{"formula": "Sn single atom on pristine GaSe monolayer, free-standing", "xc": "RPBE on r²SCAN+rVV10 geometries", "remark": "the same calculation in r2SCAN+rVV10 missed its lab check; may not be converged", "penetration transition-state energy vs. free atom [eV]": 1.41}
{"formula": "1T-ZrS2 monolayer, free-standing, with one top-side S point vacancy and one Mg atom", "xc": "r²SCAN+rVV10", "remark": "this method missed its lab check", "penetration transition-state energy vs. free atom [eV]": 0.45, "energy change on moving one Mg atom from the bulk to the transition state for crossing the sheet [eV]": 2.26, "transition-state energy of through-layer migration, adatom on the pristine layer as reference [eV]": 2.45}
{"formula": "free-standing defect-free H-phase WSe2 monolayer with one Mo adatom, at 4% biaxial tensile strain", "xc": "RPBE on r²SCAN+rVV10 geometries", "remark": "the same calculation in r2SCAN+rVV10 missed its lab check; may not be converged", "penetration transition-state energy vs. free atom [eV]": -0.07}
{"formula": "one Se atom on free-standing pristine hexagonal bilayer SiO2", "xc": "HSE06-D3(BJ) on r²SCAN+rVV10 geometries", "remark": "r2SCAN+rVV10 missed the one such barrier measured; partly strain, at r2SCAN+rVV10's lattice constant", "energy of the membrane-crossing transition state relative to the separated atom and sheet [eV]": 0.94}
{"formula": "Cu/1H-MoS2 free-standing monolayer with a four-S vacancy cluster made of two adjacent empty columns (one Cu atom)", "xc": "RPBE on r²SCAN+rVV10 geometries", "remark": "the same calculation in r2SCAN+rVV10 missed its lab check", "penetration transition-state energy vs. free atom [eV]": -0.55, "transition-state energy of through-layer migration, adatom on the pristine layer as reference [eV]": 0.22}
{"formula": "one Mo atom on free-standing monolayer InSe with one Se vacancy in the upper face", "xc": "RPBE on r²SCAN+rVV10 geometries", "remark": "the same calculation in r2SCAN+rVV10 missed its lab check; the highest hop lies on one face, not in the crossing", "penetration transition-state energy vs. free atom [eV]": -0.89, "transition-state energy of through-layer migration, adatom on the pristine layer as reference [eV]": -0.27}
{"formula": "single Fe atom adsorbed on a free-standing 1H-MoS2 monolayer containing one substitutional Nb at one Mo site", "xc": "r²SCAN+rVV10", "remark": "this method missed its lab check; the path crosses beside the opening", "penetration transition-state energy vs. free atom [eV]": -0.77, "energy change on moving one Fe atom from the bulk to the transition state for crossing the sheet [eV]": 4.11, "transition-state energy of through-layer migration, adatom on the pristine layer as reference [eV]": 1.30}
{"formula": "1T-HfS2 monolayer, free-standing, with one top-side S point vacancy and one Mg atom", "xc": "rev-vdW-DF2 on r²SCAN+rVV10 geometries", "remark": "the same calculation in r2SCAN+rVV10 missed its lab check; may not be converged", "penetration transition-state energy vs. free atom [eV]": 1.46, "transition-state energy of through-layer migration, adatom on the pristine layer as reference [eV]": 2.73}
{"formula": "Ta adatom on a free-standing 1T-TiS2 monolayer with a nearest-neighbour S divacancy across the layer, one vacancy in the top and one in the bottom face", "xc": "rev-vdW-DF2 on r²SCAN+rVV10 geometries", "remark": "the same calculation in r2SCAN+rVV10 missed its lab check; includes a lasting relaxation of the sheet; the empty opening is metastable", "penetration transition-state energy vs. free atom [eV]": -5.34, "transition-state energy of through-layer migration, adatom on the pristine layer as reference [eV]": 1.40}
{"formula": "free-standing 1H-WS2 monolayer with one top-face S monovacancy and a single C atom on the sheet", "xc": "RPBE-D3(0) on r²SCAN+rVV10 geometries", "remark": "r2SCAN+rVV10 missed the one such barrier measured; bonds of the sheet break open; partly strain, at r2SCAN+rVV10's lattice constant", "energy of the membrane-crossing transition state relative to the separated atom and sheet [eV]": -1.85}
{"formula": "Ru single atom on pristine GaS monolayer, free-standing", "xc": "rev-vdW-DF2 on r²SCAN+rVV10 geometries", "remark": "the same calculation in r2SCAN+rVV10 missed its lab check; the highest hop lies on one face, not in the crossing", "penetration transition-state energy vs. free atom [eV]": -1.86}
{"formula": "one K atom on a perfect, vacancy-free 1T-HfS2 ML sheet (freestanding)", "xc": "r²SCAN+rVV10", "remark": "this method missed its lab check; may not be converged", "penetration transition-state energy vs. free atom [eV]": 4.22, "energy change on moving one K atom from the bulk to the transition state for crossing the sheet [eV]": 5.14}
{"formula": "Rh adatom on a free-standing 1T-PtSe2 monolayer with a nearest-neighbour Se divacancy across the layer, one vacancy in the top and one in the bottom face", "xc": "RPBE on r²SCAN+rVV10 geometries", "remark": "the same calculation in r2SCAN+rVV10 missed its lab check", "penetration transition-state energy vs. free atom [eV]": -2.52, "transition-state energy of through-layer migration, adatom on the pristine layer as reference [eV]": -0.03}
{"formula": "single Pt atom on freestanding 1H-MoSe2 monolayer with an Se divacancy formed by removing the top and bottom Se atoms of one column", "xc": "rev-vdW-DF2 on r²SCAN+rVV10 geometries", "remark": "the same calculation in r2SCAN+rVV10 missed its lab check; the top is a crossing of two electronic states", "penetration transition-state energy vs. free atom [eV]": -3.99, "transition-state energy of through-layer migration, adatom on the pristine layer as reference [eV]": -1.05}
{"formula": "one Mg atom on free-standing monolayer InSe with one Se vacancy in the upper face", "xc": "HSE06+rVV10 on r²SCAN+rVV10 geometries", "remark": "the same calculation in r2SCAN+rVV10 missed its lab check", "penetration transition-state energy vs. free atom [eV]": -0.35, "transition-state energy of through-layer migration, adatom on the pristine layer as reference [eV]": -0.21}
{"formula": "one Li atom on substrate-free monolayer 1H-MoSe2 with a Mo-centred vacancy complex that includes all six Se neighbours, three from each face", "xc": "rev-vdW-DF2 on r²SCAN+rVV10 geometries", "remark": "the same calculation in r2SCAN+rVV10 missed its lab check; the top is a crossing of two electronic states; the empty opening is metastable", "penetration transition-state energy vs. free atom [eV]": -3.16, "transition-state energy of through-layer migration, adatom on the pristine layer as reference [eV]": -1.76}